First-principles data

orthorhombic CdCaSrF6 [Imm2]
functional: r2SCAN
ρ_calc: 4.61 g cm⁻³
E_hull (compound itself excluded from the hull): 17 meV atom⁻¹
cohesion energy: 4.76 eV/atom